Calculated properties

We ran DFT-PBEsol on a neutral Zn antisite on the Mg site in MgZnO₂ (No. 166) (under +2.4% of biaxial strain in the (0001) plane ({111} on the underlying cubic axes), 28-atom cell) and found that its mean outward relaxation of the nearest neighbours around the defect is 0.021 Å and its maximum host-atom displacement is 0.021 Å.
When BSb (110) (No. 216) (3.7 Å film) is calculated with DFT-r2SCAN, the electron affinity χ is 4.06 eV.
We ran PBE0@PBE on a freestanding sheet of AlOF (No. 59) (3 layers) and found that its electron affinity χ is 1.54 eV.
When a Ge-on-P substitution (next to 1 Al and 3 In) in In₃AlP₂As₂ (No. 160) (25% Ge) is calculated with rVV10 (remark: doubtful), the net μ_spin per cell is 0.002 μ_B and the largest local magnetic moment (spin contribution) is 0.001 μ_B.
When Ge3Sn3N8 (Pm) is calculated with vdW-DF-C09, the effective mass of electrons is 0.16 m_0.
When alpha-cristobalite GeO₂ (100) (7.4 Å film) is calculated with DFT-PBE, the surface energy per unit area is 0.42 J m⁻².
When a slab cut parallel to the (111) plane of Fe₃Pt (about 9 Å thick, with Os for the outermost Fe) is calculated with DFT-PBE, the magnetic moment is 0.93 Bohr magnetons per atom.
When a neutral N monovacancy (next to 2 Ge and 1 Si) in Ge₃Si₃N₈ (No. 174) (28-atom cell) is calculated with DFT-PBEsol (remark: doubtful), the net μ_spin per cell is 0.333 μ_B and the largest local magnetic moment (spin contribution) is 0.031 μ_B.
We ran DFT-PBEsol on TaVNbTe₆ (No. 8) and found that its mass density is 8.096 g/cm³, its average nearest-neighbor distance ⟨d_NN⟩ is 2.680 Å, its a-axis length is 14.52 Å, its unit cell dimension b is 3.568 Å, its unit-cell edge length c is 9.252 Å and its β angle of the conventional unit cell is 111.0 °.
We ran DFT-PBE on Li₄AgCl₅ (100) (No. 139) (7.5 Å film) and found that its E_vac − E_VBM is 6.27 eV.
When GaAl₂Sb₃ (010) (No. 44) (19.6 Å film) is calculated with DFT (LDA), the E_vac − E_VBM is 4.74 eV.
We ran DFT-PBEsol on Ni2Cu3 (C2/m) (remark: doubtful: it includes the strain energy of another functional's geometry) and found that its E_form is 0.03 eV/atom.
When gamma-LiAlO₂ (001) (6.3 Å film) is calculated with SevenNet-l3i5 (machine-learned potential), the surface energy per unit area is 1.56 J m⁻².
When Li₆Sb₂SeS₅ (No. 1) is calculated with DFT-PBE, the cell volume per atom is 21.3 A^3/atom.
When RuGeO₄ (No. 65) is calculated with DFT-PBE, the near-Fermi-level density of states (DOS, window half-width ≈ 0.2 eV) is 0.487 states/eV per atom.
When a Re-on-W substitution (next to 6 Ge and 4 Si) in WSiGe (No. 59) (1 in 8) is calculated with PET-OMat-S (machine-learned potential), the substitution energy E_sub is 0.07 eV.
We ran DFT-PBE on TaAsP (No. 12) and found that its theoretical band gap is 0.00 eV.
When a Hg-on-Ga substitution in Cu₂InGaO₄ (No. 51) (1 in 4) is calculated with r2SCAN0, the theoretical highest occupied to lowest unoccupied eigenvalue gap is 0.000 eV, the net μ_spin per cell is 1 μ_B and the largest local magnetic moment (spin contribution) is 0.205 μ_B.
When MgZnInAl₃O₈ (No. 8) is calculated with DFT-PBE (remark: doubtful), the hole conductivity effective mass (directional harmonic mean) is 4.367 m_0.
We ran PBE0 on a neutral H interstitial in TiSiC₂ (No. 186) (32-atom cell) and found that its theoretical largest E_g near the Fermi energy is 1.837 eV and its theoretical highest occupied to lowest unoccupied eigenvalue gap is 0.000 eV.
When Mg₃ZnO₄ (No. 47) is calculated with DFT-HSE06, the theoretical band gap is 4.85 eV.
We ran DFT-PBE on LiBe₂PbGe (No. 129) and found that its near-Fermi-level density of states (DOS, window half-width ≈ 0.4 eV) is 0.188 states/eV per atom.
We ran r2SCAN+D3(BJ) on the (100) surface of NaN3 (C2/m) (17.7 Å film) and found that its electron affinity χ is 1.24 eV.
When a neutral P interstitial in GaAl5P6 (Pm) (24-atom cell) is calculated with DFT-PBEsol, the maximum host-atom displacement is 0.850 Å.